Calculated properties

compound; symmetry; functional; formation energy [eV/atom]
triclinic Al8C2S5O3; P1; r2SCAN; -1.5